DFT results

We ran DD-r2SCAN on In replacing Hf next to Nb replacing Hf (InHf–NbHf) in monoclinic hafnium dioxide (#14) (net spin 1 μB at charge +1 and 0 μB at charge 0) (remark: the host also self-traps holes; such values missed their lab check) and found that its vertical photoionisation energy for hole release from charge state +1 is 2.24 eV.

We ran r2SCAN on Li replacing Ga next to a F interstitial (Li$_{\mathrm{Ga}}$–F$_{\mathrm{i}}$) in gallium(III) nitride (net spin 0 μB at charge -1 and 1 μB at charge -2) (remark: a lower electronic state was found; such energies were too low in their lab check) and found that its vertical optical ionization energy, electron to the conduction band, initial charge state -2 is 2.30 eV and its vertical emission energy for radiative capture of a hole by the defect in charge state -2 is 0.07 eV.

We ran DD-r2SCAN on S on C's site next to interstitial N in 4H-SiC (P63mc) (on the hexagonal site of C, net spin 1 μB at charge 0 and 0 μB at charge -1, in a metastable form at charge -1) (remark: one charge is never the lowest (negative U); such values missed their lab check) and found that its vertical optical ionization energy, electron to the conduction band, initial charge state -1 is 0.62 eV and its vertical emission energy for radiative capture of a hole by the defect in charge state -1 is 2.88 eV.

We ran r2SCAN on a N interstitial (N$_{\mathrm{i}}$) in m-zirconium oxide (net spin 0 μB at charge +3 and 1 μB at charge +2) (remark: the host also self-traps holes; such energies were too low in their lab check) and found that its vertical photoionisation energy for hole release from charge state +3 is 1.65 eV.

We ran HISS on Sc replacing Hf (ScHf) in hafnium zirconate (#7) (net spin 1 μB at charge 0 and 0 μB at charge -1) (remark: the same atoms are lower as another defect; the host also self-traps holes; such values missed their lab check) and found that its vertical photoionisation energy for hole release from charge state 0 is 2.72 eV.